Si dangling bond (backed by two O and one Si) with added F near the interface of SiO2 on Si0.75Ge0.25(110) strained to Si, 1.4 Å into the amorphous SiO2 from interface 1 by HSE06 (remark: one site in one model; shallow levels aren't counted; a lower structure may be missing) -> charge state stable throughout the band gap of Si₀.₇₅Ge₀.₂₅ 0.00 e
Si dangling bond (backed by two Ge and one O) with added F near the interface of HfO2/SiO2 on Si0.75Ge0.25(001) strained to Si, 0.4 Å into the Si0.75Ge0.25 from interface 4, the lower (001) face of Si0.75Ge0.25 against SiO2 by HISS (remark: one site in one model; shallow levels aren't counted; a lower structure may be missing) -> charge state stable throughout the band gap of Si₀.₇₅Ge₀.₂₅ 0.00 e